Calculated properties

PBE0 run on Al₃P₂As (No. 156) finished: calculated direct band gap = 3.973 eV
r2SCAN meta-GGA run on B2 TaMo finished: bulk resistivity at room temperature = 4.7 μΩ·cm
r2SCAN meta-GGA run on ScPt₂Ga (No. 225) (remark: without LO-TO splitting) finished: highest Γ-point phonon frequency = 246 cm-1
GW (G0W0 from LDA) run on rock salt calcium sulfide (No. 225), at a pressure of 1 GPa finished: calculated E_g = 4.07 eV; vs experiment: CaS (Fm-3m) at ambient pressure: band gap = 4.4 eV